1. WRhNi6 (I4/mmm), (100) surface, 3.6 Å film: HSE06 (remark: doubtful) work function 4.74 eV
2. TlGeSbBr6 (P312), neutral Br interstitial, 27-atom cell, from the pure elements: LDA formation energy -0.13 eV
3. NbTi5C6 (C2/m), (010) surface, 13.8 Å film: r2SCAN mean distance to the nearest neighbour 2.116 Å, distance between the film's outermost nuclei 12.28 Å, shortest distance between two atoms 2.033 Å
4. Ta$_4$W$_2$Mo$_3$ (P$\bar{3}$m1, trigonal), point defect Cr$_\text{Mo}$ (8-fold site), sublattice concentration 1/12: AM05 density of states within about 0.4 eV of the Fermi level 0.645 states/eV per atom